Relaxed structures from a DFT study of these cases:
- H2 adsorbed on hydroxylated monoclinic ZrO2(-111), with 4.5 bridging OH per nm², carrying the product of O-H* + Mo(MeCp)(CO)2(NO) → O-Mo(CO)2(NO)* + MeCpH
- the reaction Mo(CO)2(NO)* + H2 → MoH(CO)2(NO)* + H* (with that H on an atom that held the fragment) on hydroxylated monoclinic ZrO2(-111), with 4.5 bridging OH per nm², carrying the product of O-H* + Mo(MeCp)(CO)2(NO) → O-Mo(CO)2(NO)* + MeCpH
- the reaction Mo(CO)2(NO)* + H2 → Mo(CO)(NO)(H2)* + CO (with further changes of bonds, with the co-reactant's H-H bond parted) on hydroxylated monoclinic ZrO2(-111), with 4.5 bridging OH per nm², carrying the product of O-H* + Mo(MeCp)(CO)2(NO) → O-Mo(CO)2(NO)* + MeCpH

They can include metastable forms and reference structures, such as a clean host or a free molecule. Learned potentials proposed many of the starting structures, and made any amorphous part.

A slab (C2H11MoNO81Zr36), relaxed in r2SCAN+rVV10 with the first 45 atoms held:
132
Lattice="11.9703 0 0 -4.9808 11.1149 0 0 0 30" pbc="T T F"
H 0.136 2.003 6.001
H 6.455 5.707 6.001
H 0.808 9.414 6
H 7.439 2.71 6.131
H 1.79 6.416 6.131
H -3.862 10.115 6.135
O -0.314 2.757 6.399
O 6.005 6.461 6.4
O 0.357 10.167 6.4
O 7.946 3.331 6.665
O 2.297 7.037 6.664
O -3.355 10.739 6.665
O 10.665 0.424 7.316
O 5.014 4.129 7.315
O -0.636 7.834 7.316
O 4.15 0.677 7.63
O 8.146 0.699 7.563
Zr 9.684 2.355 7.648
O -1.501 4.382 7.631
O 2.496 4.404 7.561
Zr 4.033 6.059 7.648
O -3.154 8.109 7.562
O 4.819 8.087 7.63
Zr -1.617 9.764 7.648
Zr 3.741 2.632 8.046
Zr -1.91 6.337 8.046
Zr 4.411 10.042 8.046
Zr 6.226 0.108 8.101
Zr 0.575 3.813 8.1
Zr 6.894 7.518 8.101
O 1.75 2.014 8.175
O 8.07 5.719 8.178
O 2.42 9.424 8.178
Zr 0.501 0.4 8.405
Zr 6.821 4.106 8.405
Zr 1.17 7.811 8.405
O 5.89 2.14 8.743
O 0.24 5.845 8.743
O 6.559 9.55 8.743
O -0.659 2.231 9.026
O 5.661 5.936 9.027
O 0.01 9.641 9.027
O 8.57 3.07 9.241
O 2.919 6.775 9.241
O -2.731 10.48 9.24
O 3.787 2.99 10
O -1.844 6.72 9.989
O 4.455 10.424 9.976
O 6.672 0.202 10.308
O 1.041 3.884 10.336
O 7.346 7.587 10.302
O 0.249 0.325 10.54
O 6.563 4.021 10.546
O 0.912 7.719 10.541
Zr 5.553 2.032 10.847
Zr 6.226 9.44 10.839
Zr -0.086 5.732 10.855
O -1.395 4.174 11.028
O 4.918 7.875 11.045
O 4.245 0.459 11.061
Zr 0.4 9.738 11.136
Zr -0.28 2.332 11.182
Zr 6.041 6.037 11.17
Zr 8.62 3.572 11.258
Zr 2.972 7.251 11.256
Zr -2.688 10.943 11.29
O 9.731 1.752 11.396
O 4.077 5.418 11.398
O -1.54 9.134 11.44
Zr 8.425 0.18 11.568
Zr 2.774 3.849 11.613
Zr -2.875 7.571 11.572
O 1.782 1.832 11.944
O 8.111 5.596 11.889
O 2.453 9.284 11.865
O -4.006 9.392 12.045
O 7.299 2.009 12.11
O 1.653 5.692 12.124
O 5.222 10.398 12.392
O 4.551 2.894 12.464
O -1.088 6.602 12.455
O -0.237 2.785 13.217
O 6.071 6.425 13.187
O 0.462 10.238 13.169
O 8.977 3.678 13.395
O 3.335 7.363 13.391
O -2.364 10.984 13.524
O 8.087 0.045 13.667
O 2.43 3.73 13.72
O -3.135 7.488 13.678
Zr 7.818 5.499 14.041
Zr 2.233 9.173 14.019
Zr 1.499 1.741 14.085
Zr 7.799 2.11 14.318
Zr 2.101 5.786 14.331
O 0.918 7.609 14.255
Zr 4.585 3.262 14.407
O 6.594 3.889 14.363
Zr -1.05 6.982 14.4
O 6.309 8.827 14.408
Zr -3.685 9.405 14.404
Zr 5.218 10.667 14.35
O 0.253 0.14 14.495
Zr -0.531 11.015 14.696
O 5.849 1.493 14.799
O 9.817 1.537 14.751
Zr -1.356 3.563 14.801
O 0.159 5.235 14.828
O 4.178 5.207 14.782
Zr 4.954 7.246 14.779
O 3.322 1.705 15.14
O -2.323 5.49 15.107
O -1.451 9.049 15.113
O 3.961 9.199 15.162
O 6.754 6.433 15.732
O 1.148 10.009 15.702
O 0.371 2.621 15.767
O 8.71 3.155 16.036
O 2.986 6.83 16.007
H 7.273 7.152 16.149
O -3.731 8.854 16.315
H 0.861 3.108 16.435
H 1.641 10.511 16.357
H 8.27 3.899 16.462
H 2.515 7.517 16.493
Mo -1.995 9.07 17.21
C -0.314 8.129 17.668
C -0.892 10.608 17.698
O 0.647 7.536 17.915
O 4.694 0.443 17.985
N -2.474 9.004 18.966
O -2.724 8.961 20.105

A slab (C2H13MoNO81Zr36), relaxed in r2SCAN+rVV10 with the first 45 atoms held:
134
Lattice="11.9703 0 0 -4.9808 11.1149 0 0 0 30" pbc="T T F"
H 0.136 2.003 6.001
H 6.455 5.707 6.001
H 0.808 9.414 6
H 7.439 2.71 6.131
H 1.79 6.416 6.131
H -3.862 10.115 6.135
O -0.314 2.757 6.399
O 6.005 6.461 6.4
O 0.357 10.167 6.4
O 7.946 3.331 6.665
O 2.297 7.037 6.664
O -3.355 10.739 6.665
O 10.665 0.424 7.316
O 5.014 4.129 7.315
O -0.636 7.834 7.316
O 4.15 0.677 7.63
O 8.146 0.699 7.563
Zr 9.684 2.355 7.648
O -1.501 4.382 7.631
O 2.496 4.404 7.561
Zr 4.033 6.059 7.648
O -3.154 8.109 7.562
O 4.819 8.087 7.63
Zr -1.617 9.764 7.648
Zr 3.741 2.632 8.046
Zr -1.91 6.337 8.046
Zr 4.411 10.042 8.046
Zr 6.226 0.108 8.101
Zr 0.575 3.813 8.1
Zr 6.894 7.518 8.101
O 1.75 2.014 8.175
O 8.07 5.719 8.178
O 2.42 9.424 8.178
Zr 0.501 0.4 8.405
Zr 6.821 4.106 8.405
Zr 1.17 7.811 8.405
O 5.89 2.14 8.743
O 0.24 5.845 8.743
O 6.559 9.55 8.743
O -0.659 2.231 9.026
O 5.661 5.936 9.027
O 0.01 9.641 9.027
O 8.57 3.07 9.241
O 2.919 6.775 9.241
O -2.731 10.48 9.24
O 3.787 2.989 10.002
O -1.845 6.72 9.988
O 4.454 10.422 9.978
O 6.673 0.201 10.31
O 1.042 3.883 10.335
O 7.345 7.587 10.302
O 0.249 0.326 10.539
O 6.563 4.021 10.546
O 0.913 7.718 10.542
Zr 5.553 2.032 10.849
Zr 6.225 9.439 10.838
Zr -0.085 5.731 10.855
O -1.396 4.176 11.027
O 4.246 0.459 11.066
O 4.918 7.876 11.051
Zr 0.4 9.737 11.135
Zr -0.279 2.332 11.178
Zr 6.041 6.036 11.171
Zr 8.62 3.571 11.258
Zr 2.971 7.248 11.258
Zr -2.689 10.943 11.29
O 9.731 1.753 11.395
O 4.077 5.417 11.395
O -1.542 9.135 11.438
Zr 8.425 0.18 11.57
Zr 2.775 3.848 11.615
Zr -2.877 7.573 11.571
O 1.782 1.832 11.943
O 8.111 5.594 11.892
O 2.454 9.282 11.868
O -4.009 9.394 12.046
O 7.299 2.008 12.114
O 1.653 5.689 12.126
O -1.088 6.611 12.449
O 5.231 10.409 12.392
O 4.555 2.897 12.467
O -0.23 2.789 13.207
O 6.069 6.419 13.188
O 0.458 10.228 13.17
O 8.978 3.674 13.398
O 3.327 7.357 13.394
O -2.381 10.983 13.523
O 8.089 0.042 13.668
O 2.429 3.722 13.724
O -3.136 7.489 13.675
Zr 7.815 5.5 14.045
Zr 2.229 9.167 14.021
Zr 1.499 1.748 14.085
Zr 7.803 2.107 14.325
Zr 2.097 5.776 14.343
O 0.917 7.602 14.281
Zr 5.217 10.659 14.35
Zr 4.588 3.256 14.412
O 6.599 3.886 14.377
Zr -1.055 6.978 14.394
O 6.307 8.825 14.399
Zr -3.685 9.403 14.409
O 0.258 0.14 14.57
Zr -0.533 11.01 14.696
O 5.855 1.487 14.8
O 9.821 1.527 14.765
Zr -1.355 3.572 14.789
O 0.143 5.215 14.773
O 4.18 5.203 14.774
Zr 4.949 7.241 14.778
O 3.331 1.69 15.129
O -2.331 5.5 15.11
O -1.458 9.051 15.113
O 3.96 9.196 15.162
O 6.75 6.44 15.734
O 1.144 10.009 15.704
O 0.362 2.636 15.773
O 8.73 3.156 16.041
O 2.997 6.825 16.009
H 7.271 7.166 16.137
O -3.736 8.839 16.318
H 0.162 1.94 16.407
H 1.636 10.516 16.356
H 8.302 3.903 16.476
H 2.527 7.509 16.499
Mo -1.996 9.054 17.211
C -0.301 8.132 17.664
C -0.907 10.601 17.701
O 0.668 7.556 17.912
O 4.676 0.437 17.985
H 8.083 5.738 18.066
H 8.734 5.528 18.36
N -2.471 8.971 18.967
O -2.72 8.914 20.106

A slab (C2H11MoNO81Zr36), relaxed in r2SCAN+rVV10 with the first 45 atoms held:
132
Lattice="11.9703 0 0 -4.9808 11.1149 0 0 0 30" pbc="T T F"
H 0.136 2.003 6.001
H 6.455 5.707 6.001
H 0.808 9.414 6
H 7.439 2.71 6.131
H 1.79 6.416 6.131
H -3.862 10.115 6.135
O -0.314 2.757 6.399
O 6.005 6.461 6.4
O 0.357 10.167 6.4
O 7.946 3.331 6.665
O 2.297 7.037 6.664
O -3.355 10.739 6.665
O 10.665 0.424 7.316
O 5.014 4.129 7.315
O -0.636 7.834 7.316
O 4.15 0.677 7.63
O 8.146 0.699 7.563
Zr 9.684 2.355 7.648
O -1.501 4.382 7.631
O 2.496 4.404 7.561
Zr 4.033 6.059 7.648
O -3.154 8.109 7.562
O 4.819 8.087 7.63
Zr -1.617 9.764 7.648
Zr 3.741 2.632 8.046
Zr -1.91 6.337 8.046
Zr 4.411 10.042 8.046
Zr 6.226 0.108 8.101
Zr 0.575 3.813 8.1
Zr 6.894 7.518 8.101
O 1.75 2.014 8.175
O 8.07 5.719 8.178
O 2.42 9.424 8.178
Zr 0.501 0.4 8.405
Zr 6.821 4.106 8.405
Zr 1.17 7.811 8.405
O 5.89 2.14 8.743
O 0.24 5.845 8.743
O 6.559 9.55 8.743
O -0.659 2.231 9.026
O 5.661 5.936 9.027
O 0.01 9.641 9.027
O 8.57 3.07 9.241
O 2.919 6.775 9.241
O -2.731 10.48 9.24
O 3.795 3.013 9.989
O -1.852 6.722 9.99
O 4.466 10.434 9.978
O 6.679 0.195 10.309
O 1.037 3.894 10.324
O 7.352 7.597 10.312
O 0.242 0.321 10.545
O 6.567 4.029 10.547
O 0.91 7.722 10.541
Zr 5.558 2.034 10.84
Zr -0.09 5.734 10.849
Zr 6.232 9.438 10.838
O 4.246 0.464 11.024
O -1.404 4.17 11.008
O 4.913 7.87 11.004
Zr 0.387 9.744 11.145
Zr -0.278 2.337 11.184
Zr 6.037 6.05 11.175
Zr 8.621 3.565 11.262
Zr 2.97 7.257 11.26
Zr -2.688 10.965 11.273
O 9.746 1.729 11.432
O 4.093 5.429 11.425
O -1.55 9.139 11.429
Zr 8.42 0.163 11.567
Zr 2.769 3.86 11.593
Zr -2.874 7.578 11.59
O 1.784 1.864 11.91
O 8.1 5.595 11.9
O 2.436 9.285 11.877
O 7.303 1.999 12.098
O 1.654 5.7 12.115
O -4.003 9.401 12.076
O 4.543 2.886 12.438
O -1.1 6.598 12.445
O 5.17 10.269 12.414
O -0.206 2.878 13.199
O 6.107 6.566 13.206
O 0.44 10.242 13.188
O 9.002 3.662 13.391
O 3.345 7.371 13.396
O -2.289 11.027 13.431
O 8.091 0.058 13.674
O 2.448 3.748 13.696
O -3.144 7.517 13.708
Zr 7.842 5.505 14.036
Zr 2.211 9.182 14.02
O 0.222 0.194 14.101
Zr 1.529 1.774 14.064
O 6.598 3.887 14.235
Zr 7.789 2.104 14.311
Zr 2.116 5.787 14.338
O 0.939 7.594 14.267
Zr 5.236 10.684 14.343
Zr 4.601 3.286 14.37
Zr -1.037 6.947 14.396
Zr -3.61 9.53 14.356
Zr -0.593 11.031 14.72
O 5.852 1.502 14.822
O 9.833 1.522 14.794
Zr -1.34 3.553 14.782
O 0.174 5.209 14.823
O 4.187 5.234 14.765
Zr 4.962 7.267 14.797
O 6.451 8.939 14.819
O 3.36 1.75 15.092
O -2.327 5.468 15.096
O -1.411 8.911 15.077
O 3.969 9.187 15.124
O 0.387 2.572 15.742
O 6.692 6.28 15.724
O 1.101 10.027 15.735
O 8.664 3.15 16.026
O 3.014 6.839 16.027
O -2.945 10.516 16.056
H 1.631 10.57 16.326
H 0.318 1.948 16.473
H 8.242 3.896 16.468
H 2.552 7.547 16.492
H 7.125 6.491 16.558
Mo -2.049 9.101 17.111
C -2.704 7.322 17.552
C -0.297 8.425 17.793
O 8.744 6.335 17.872
O 0.737 8.09 18.172
N -2.54 9.505 18.818
O -2.824 9.732 19.927

A slab (C2H13MoNO81Zr36), relaxed in r2SCAN+rVV10 with the first 45 atoms held:
134
Lattice="11.9703 0 0 -4.9808 11.1149 0 0 0 30" pbc="T T F"
H 0.136 2.003 6.001
H 6.455 5.707 6.001
H 0.808 9.414 6
H 7.439 2.71 6.131
H 1.79 6.416 6.131
H -3.862 10.115 6.135
O -0.314 2.757 6.399
O 6.005 6.461 6.4
O 0.357 10.167 6.4
O 7.946 3.331 6.665
O 2.297 7.037 6.664
O -3.355 10.739 6.665
O 10.665 0.424 7.316
O 5.014 4.129 7.315
O -0.636 7.834 7.316
O 4.15 0.677 7.63
O 8.146 0.699 7.563
Zr 9.684 2.355 7.648
O -1.501 4.382 7.631
O 2.496 4.404 7.561
Zr 4.033 6.059 7.648
O -3.154 8.109 7.562
O 4.819 8.087 7.63
Zr -1.617 9.764 7.648
Zr 3.741 2.632 8.046
Zr -1.91 6.337 8.046
Zr 4.411 10.042 8.046
Zr 6.226 0.108 8.101
Zr 0.575 3.813 8.1
Zr 6.894 7.518 8.101
O 1.75 2.014 8.175
O 8.07 5.719 8.178
O 2.42 9.424 8.178
Zr 0.501 0.4 8.405
Zr 6.821 4.106 8.405
Zr 1.17 7.811 8.405
O 5.89 2.14 8.743
O 0.24 5.845 8.743
O 6.559 9.55 8.743
O -0.659 2.231 9.026
O 5.661 5.936 9.027
O 0.01 9.641 9.027
O 8.57 3.07 9.241
O 2.919 6.775 9.241
O -2.731 10.48 9.24
O 3.791 3.002 9.99
O -1.848 6.72 9.993
O 4.469 10.432 9.974
O 6.671 0.198 10.311
O 1.037 3.893 10.325
O 7.356 7.599 10.312
O 0.247 0.317 10.545
O 6.563 4.026 10.545
O 0.906 7.72 10.545
Zr 5.557 2.035 10.842
Zr 6.229 9.439 10.834
Zr -0.089 5.736 10.854
O -1.402 4.172 11.011
O 4.918 7.87 11.01
O 4.247 0.46 11.056
Zr -0.281 2.335 11.178
Zr 6.038 6.045 11.173
Zr 0.393 9.744 11.17
Zr 8.621 3.565 11.258
Zr 2.97 7.258 11.254
Zr -2.68 10.956 11.281
O 9.743 1.735 11.416
O 4.089 5.426 11.411
O -1.557 9.135 11.438
Zr 8.421 0.168 11.559
Zr 2.771 3.862 11.591
Zr -2.872 7.565 11.583
O 1.786 1.852 11.909
O 8.105 5.59 11.891
O 2.458 9.285 11.85
O 7.301 2.003 12.097
O 1.652 5.699 12.116
O -4.007 9.4 12.087
O 4.535 2.891 12.436
O 5.189 10.298 12.402
O -1.098 6.595 12.465
O -0.225 2.848 13.198
O 6.102 6.525 13.197
O 0.453 10.182 13.207
O 8.994 3.663 13.389
O 3.339 7.365 13.387
O -2.319 11.022 13.503
O 8.102 0.057 13.651
O 2.429 3.745 13.693
O -3.156 7.498 13.698
Zr 1.519 1.769 14.045
Zr 7.834 5.489 14.032
Zr 2.224 9.174 14.006
O 0.221 0.187 14.19
O 6.592 3.882 14.247
Zr 7.791 2.1 14.307
Zr 2.108 5.788 14.33
O 0.927 7.581 14.281
Zr -3.635 9.481 14.314
Zr 5.223 10.68 14.338
Zr 4.585 3.28 14.371
Zr -1.048 6.971 14.415
O 4.181 5.222 14.745
O 6.42 8.889 14.701
O 5.836 1.521 14.789
O 9.827 1.529 14.779
Zr -1.348 3.553 14.789
Zr 4.959 7.26 14.784
Zr -0.543 11.06 14.798
O 0.173 5.208 14.869
O 3.316 1.762 15.129
O -2.326 5.473 15.096
O -1.517 8.971 15.078
O 3.982 9.179 15.122
O 1.226 10.049 15.646
O 6.696 6.284 15.724
O 0.371 2.546 15.765
O 8.668 3.157 16.02
O 3.031 6.821 16.015
O -3.405 10.181 16.291
H 0.88 3.086 16.378
H 8.238 3.898 16.461
H 7.136 6.527 16.545
H 2.566 7.501 16.515
H 1.521 10.194 16.546
H -3.933 10.846 16.736
H -0.908 10.82 16.792
Mo -1.706 9.159 17.205
C -2.678 7.466 17.597
C 0.003 8.312 17.693
O 8.705 6.526 17.933
O 1.018 7.852 18.007
N -1.927 9.571 18.958
O -2.068 9.841 20.086

A slab (C2H13MoNO81Zr36), relaxed in r2SCAN+rVV10 with the first 45 atoms held:
134
Lattice="11.9703 0 0 -4.9808 11.1149 0 0 0 30" pbc="T T F"
H 0.136 2.003 6.001
H 6.455 5.707 6.001
H 0.808 9.414 6
H 7.439 2.71 6.131
H 1.79 6.416 6.131
H -3.862 10.115 6.135
O -0.314 2.757 6.399
O 6.005 6.461 6.4
O 0.357 10.167 6.4
O 7.946 3.331 6.665
O 2.297 7.037 6.664
O -3.355 10.739 6.665
O 10.665 0.424 7.316
O 5.014 4.129 7.315
O -0.636 7.834 7.316
O 4.15 0.677 7.63
O 8.146 0.699 7.563
Zr 9.684 2.355 7.648
O -1.501 4.382 7.631
O 2.496 4.404 7.561
Zr 4.033 6.059 7.648
O -3.154 8.109 7.562
O 4.819 8.087 7.63
Zr -1.617 9.764 7.648
Zr 3.741 2.632 8.046
Zr -1.91 6.337 8.046
Zr 4.411 10.042 8.046
Zr 6.226 0.108 8.101
Zr 0.575 3.813 8.1
Zr 6.894 7.518 8.101
O 1.75 2.014 8.175
O 8.07 5.719 8.178
O 2.42 9.424 8.178
Zr 0.501 0.4 8.405
Zr 6.821 4.106 8.405
Zr 1.17 7.811 8.405
O 5.89 2.14 8.743
O 0.24 5.845 8.743
O 6.559 9.55 8.743
O -0.659 2.231 9.026
O 5.661 5.936 9.027
O 0.01 9.641 9.027
O 8.57 3.07 9.241
O 2.919 6.775 9.241
O -2.731 10.48 9.24
O 3.787 2.99 10.001
O -1.845 6.719 9.989
O 4.455 10.424 9.977
O 6.672 0.202 10.309
O 1.041 3.883 10.336
O 7.346 7.587 10.302
O 0.249 0.325 10.541
O 6.563 4.021 10.546
O 0.912 7.719 10.541
Zr 5.553 2.032 10.847
Zr 6.226 9.44 10.839
Zr -0.086 5.732 10.855
O -1.395 4.174 11.028
O 4.918 7.875 11.045
O 4.245 0.459 11.062
Zr 0.4 9.738 11.136
Zr -0.28 2.331 11.182
Zr 6.041 6.037 11.17
Zr 8.62 3.572 11.258
Zr 2.972 7.251 11.255
Zr -2.688 10.943 11.29
O 9.731 1.752 11.396
O 4.077 5.418 11.397
O -1.54 9.133 11.44
Zr 8.425 0.18 11.569
Zr 2.775 3.849 11.613
Zr -2.876 7.571 11.572
O 1.782 1.832 11.944
O 8.111 5.596 11.89
O 2.453 9.284 11.865
O -4.006 9.393 12.046
O 7.299 2.009 12.111
O 1.653 5.691 12.124
O 5.221 10.398 12.392
O 4.552 2.895 12.464
O -1.088 6.603 12.454
O -0.236 2.784 13.216
O 6.071 6.424 13.187
O 0.461 10.237 13.169
O 8.976 3.677 13.395
O 3.335 7.363 13.391
O -2.364 10.984 13.525
O 8.087 0.045 13.667
O 2.43 3.73 13.721
O -3.135 7.488 13.677
Zr 7.818 5.499 14.042
Zr 2.233 9.174 14.019
Zr 1.499 1.741 14.085
Zr 7.8 2.11 14.319
Zr 2.102 5.786 14.331
O 0.918 7.609 14.255
Zr 5.218 10.667 14.35
Zr 4.586 3.261 14.407
O 6.595 3.89 14.368
Zr -1.05 6.982 14.399
O 6.308 8.827 14.406
Zr -3.685 9.405 14.403
O 0.253 0.14 14.496
O 9.818 1.537 14.748
Zr -0.531 11.015 14.697
O 5.849 1.493 14.799
Zr -1.356 3.563 14.8
O 0.16 5.235 14.828
O 4.178 5.207 14.783
Zr 4.953 7.247 14.778
O 3.322 1.705 15.141
O -2.322 5.49 15.104
O -1.453 9.048 15.114
O 3.961 9.199 15.162
O 6.754 6.438 15.733
O 1.147 10.008 15.702
O 0.372 2.621 15.767
O 8.718 3.156 16.036
O 2.987 6.83 16.007
H 7.274 7.166 16.135
O -3.734 8.85 16.314
H 0.863 3.109 16.434
H 1.639 10.509 16.359
H 8.288 3.901 16.472
H 2.516 7.518 16.491
Mo -1.999 9.062 17.211
C -0.317 8.121 17.668
C -0.9 10.602 17.701
O 0.645 7.53 17.914
O 4.684 0.437 17.989
H 8.096 5.74 18.068
H 8.758 5.541 18.343
N -2.477 8.997 18.968
O -2.724 8.952 20.106

A slab (C2H13MoNO81Zr36), relaxed in r2SCAN+rVV10 with the first 45 atoms held:
134
Lattice="11.9703 0 0 -4.9808 11.1149 0 0 0 30" pbc="T T F"
H 0.136 2.003 6.001
H 6.455 5.707 6.001
H 0.808 9.414 6
H 7.439 2.71 6.131
H 1.79 6.416 6.131
H -3.862 10.115 6.135
O -0.314 2.757 6.399
O 6.005 6.461 6.4
O 0.357 10.167 6.4
O 7.946 3.331 6.665
O 2.297 7.037 6.664
O -3.355 10.739 6.665
O 10.665 0.424 7.316
O 5.014 4.129 7.315
O -0.636 7.834 7.316
O 4.15 0.677 7.63
O 8.146 0.699 7.563
Zr 9.684 2.355 7.648
O -1.501 4.382 7.631
O 2.496 4.404 7.561
Zr 4.033 6.059 7.648
O -3.154 8.109 7.562
O 4.819 8.087 7.63
Zr -1.617 9.764 7.648
Zr 3.741 2.632 8.046
Zr -1.91 6.337 8.046
Zr 4.411 10.042 8.046
Zr 6.226 0.108 8.101
Zr 0.575 3.813 8.1
Zr 6.894 7.518 8.101
O 1.75 2.014 8.175
O 8.07 5.719 8.178
O 2.42 9.424 8.178
Zr 0.501 0.4 8.405
Zr 6.821 4.106 8.405
Zr 1.17 7.811 8.405
O 5.89 2.14 8.743
O 0.24 5.845 8.743
O 6.559 9.55 8.743
O -0.659 2.231 9.026
O 5.661 5.936 9.027
O 0.01 9.641 9.027
O 8.57 3.07 9.241
O 2.919 6.775 9.241
O -2.731 10.48 9.24
O 3.786 2.992 10.001
O -1.846 6.723 9.991
O 4.456 10.426 9.976
O 6.673 0.199 10.304
O 1.041 3.883 10.34
O 7.346 7.583 10.301
O 0.249 0.329 10.54
O 6.564 4.024 10.548
O 0.915 7.718 10.54
Zr 5.551 2.029 10.846
Zr 6.23 9.439 10.839
Zr -0.091 5.736 10.858
O -1.396 4.176 11.03
O 4.918 7.875 11.042
O 4.245 0.458 11.064
Zr 0.403 9.735 11.124
Zr -0.28 2.331 11.182
Zr 6.042 6.04 11.169
Zr 8.619 3.571 11.258
Zr 2.974 7.248 11.255
Zr -2.692 10.937 11.294
O 9.731 1.751 11.394
O 4.078 5.416 11.401
O -1.534 9.136 11.439
Zr 8.426 0.179 11.565
Zr 2.773 3.848 11.615
Zr -2.874 7.581 11.583
O 8.114 5.601 11.895
O 2.458 9.282 11.864
O 1.783 1.827 11.952
O -4.004 9.393 12.027
O 7.293 2.002 12.106
O 1.653 5.692 12.128
O 5.222 10.394 12.395
O 4.548 2.889 12.467
O -1.079 6.617 12.456
O -0.236 2.787 13.217
O 6.068 6.435 13.188
O 0.474 10.243 13.154
O 8.966 3.656 13.384
O 3.344 7.366 13.394
O -2.36 10.969 13.54
O 8.087 0.049 13.667
O 2.433 3.731 13.727
O -3.122 7.51 13.696
Zr 7.815 5.497 14.032
Zr 2.241 9.175 14.013
Zr 1.498 1.739 14.088
O 0.928 7.618 14.249
Zr 7.799 2.112 14.314
Zr 2.105 5.791 14.334
Zr 4.581 3.264 14.407
O 6.587 3.891 14.357
Zr -1.039 6.993 14.408
O 6.307 8.831 14.432
Zr 5.221 10.671 14.351
O 0.251 0.152 14.505
Zr -3.686 9.399 14.48
Zr -0.522 11.009 14.663
O 5.843 1.498 14.808
O 9.815 1.538 14.758
Zr -1.357 3.558 14.801
O 4.177 5.209 14.799
Zr 4.956 7.249 14.785
O 0.173 5.247 14.853
O -2.317 5.468 15.031
O 3.322 1.697 15.156
O -1.399 9.045 15.183
O 3.957 9.205 15.165
O 6.77 6.439 15.735
O 1.142 10.041 15.705
O 0.377 2.631 15.774
O 8.706 3.163 16.03
O 2.985 6.843 16.017
H 7.279 7.164 16.153
H 1.69 10.553 16.307
H 0.859 3.197 16.383
O -3.712 8.953 16.363
H 8.287 3.91 16.473
H 2.542 7.555 16.494
Mo -1.893 8.65 17.275
H -2.384 10.828 17.311
C -1.774 6.715 17.498
H -1.663 10.805 17.566
O -1.674 5.611 17.829
C 0.031 8.583 17.832
O 1.114 8.473 18.213
N -2.29 8.579 19.045
O -2.495 8.534 20.193

A slab (C2H11MoNO81Zr36), relaxed in r2SCAN+rVV10 with the first 45 atoms held:
132
Lattice="11.9703 0 0 -4.9808 11.1149 0 0 0 30" pbc="T T F"
H 0.136 2.003 6.001
H 6.455 5.707 6.001
H 0.808 9.414 6
H 7.439 2.71 6.131
H 1.79 6.416 6.131
H -3.862 10.115 6.135
O -0.314 2.757 6.399
O 6.005 6.461 6.4
O 0.357 10.167 6.4
O 7.946 3.331 6.665
O 2.297 7.037 6.664
O -3.355 10.739 6.665
O 10.665 0.424 7.316
O 5.014 4.129 7.315
O -0.636 7.834 7.316
O 4.15 0.677 7.63
O 8.146 0.699 7.563
Zr 9.684 2.355 7.648
O -1.501 4.382 7.631
O 2.496 4.404 7.561
Zr 4.033 6.059 7.648
O -3.154 8.109 7.562
O 4.819 8.087 7.63
Zr -1.617 9.764 7.648
Zr 3.741 2.632 8.046
Zr -1.91 6.337 8.046
Zr 4.411 10.042 8.046
Zr 6.226 0.108 8.101
Zr 0.575 3.813 8.1
Zr 6.894 7.518 8.101
O 1.75 2.014 8.175
O 8.07 5.719 8.178
O 2.42 9.424 8.178
Zr 0.501 0.4 8.405
Zr 6.821 4.106 8.405
Zr 1.17 7.811 8.405
O 5.89 2.14 8.743
O 0.24 5.845 8.743
O 6.559 9.55 8.743
O -0.659 2.231 9.026
O 5.661 5.936 9.027
O 0.01 9.641 9.027
O 8.57 3.07 9.241
O 2.919 6.775 9.241
O -2.731 10.48 9.24
O 3.787 2.989 10.001
O -1.845 6.72 9.988
O 4.454 10.422 9.978
O 6.673 0.201 10.31
O 1.042 3.884 10.335
O 7.345 7.586 10.302
O 0.25 0.326 10.539
O 6.563 4.021 10.546
O 0.913 7.718 10.542
Zr 5.553 2.032 10.849
Zr 6.226 9.439 10.838
Zr -0.085 5.732 10.855
O -1.396 4.176 11.026
O 4.246 0.459 11.066
O 4.918 7.876 11.051
Zr 0.4 9.737 11.135
Zr -0.279 2.332 11.178
Zr 6.04 6.037 11.171
Zr 8.62 3.571 11.258
Zr 2.971 7.248 11.258
Zr -2.689 10.942 11.291
O 9.731 1.753 11.396
O 4.077 5.417 11.395
O -1.542 9.135 11.438
Zr 8.426 0.18 11.57
Zr 2.774 3.848 11.615
Zr -2.877 7.573 11.571
O 1.782 1.832 11.943
O 8.111 5.595 11.891
O 2.454 9.282 11.868
O -4.009 9.393 12.045
O 7.299 2.008 12.113
O 1.653 5.689 12.126
O -1.088 6.61 12.449
O 5.232 10.408 12.392
O 4.554 2.897 12.466
O -0.23 2.79 13.207
O 6.069 6.421 13.188
O 0.459 10.227 13.17
O 8.98 3.675 13.398
O 3.328 7.357 13.395
O -2.381 10.983 13.524
O 8.09 0.042 13.667
O 2.428 3.722 13.724
O -3.136 7.49 13.676
Zr 7.815 5.5 14.044
Zr 2.23 9.167 14.02
Zr 1.499 1.748 14.085
Zr 7.802 2.106 14.323
Zr 2.097 5.776 14.343
O 0.918 7.602 14.281
Zr 5.217 10.66 14.35
Zr 4.587 3.257 14.411
O 6.598 3.886 14.371
Zr -1.055 6.978 14.394
O 6.308 8.825 14.403
Zr -3.685 9.403 14.412
O 0.257 0.141 14.567
Zr -0.532 11.011 14.696
O 5.855 1.488 14.799
O 9.821 1.527 14.768
Zr -1.355 3.572 14.789
O 0.142 5.215 14.773
O 4.179 5.203 14.774
Zr 4.95 7.241 14.779
O 3.331 1.691 15.127
O -2.332 5.5 15.114
O -1.454 9.05 15.114
O 3.96 9.196 15.161
O 6.749 6.432 15.734
O 1.148 10.01 15.702
O 0.362 2.637 15.772
O 8.721 3.156 16.04
O 2.996 6.825 16.01
H 7.269 7.147 16.154
O -3.731 8.852 16.324
H 0.164 1.941 16.409
H 1.64 10.518 16.353
H 8.283 3.903 16.464
H 2.527 7.511 16.498
Mo -1.992 9.08 17.213
C -0.297 8.162 17.676
C -0.9 10.629 17.687
O 0.673 7.588 17.927
O 4.685 0.467 17.965
N -2.467 9.023 18.969
O -2.718 8.986 20.108
